DFT results

Calculations on S1 Se2 Sn2 Te1 (P3m1) with PBE+D3(BJ) yield a D(E) averaged from about 0.2 eV below to about 0.2 eV above E_F of 0.447 states/eV per atom.